transfer of one N(CH3)2 ligand from adsorbed Mo(N(CH3)2)2 to the Mo(110) surface (leaving adsorbed Mo(N(CH3)2)) | harmonic transition-state theory on rev-vdW-DF2 (remark: this method missed its lab check on barriers) | base-10 logarithm of the forward reaction rate constant in s⁻¹ at 200 °C 3.0 | base-10 logarithm of the forward reaction rate constant in s⁻¹ at 300 °C 4.8 | base-10 logarithm of the forward reaction rate constant in s⁻¹ at 400 °C 6.0 | lg(k_rev/s⁻¹) at 300 °C, site-normalised, unit coverages 9.3